According to r2SCAN, heavily Bi-doped Si3Ge (P-4m2) with 2.08% substitution on the Si sublattice (7.5×10²⁰ cm⁻³) (ordered alloy, periodic array of neutral dopants, site beside 2 Si and 2 Ge, at the undoped r2SCAN lattice, site symmetry mm2, no spin-orbit coupling) (remark: the same calculation in HSE06 missed its lab check; another form is close in energy, and other methods may prefer it) has an electron optical mass parallel to c for the rigid-band host at equal carrier concentration of 0.426 m0 and an optical effective mass perpendicular to the c axis (undoped host, rigid bands, same electron concentration) of 0.453 m0.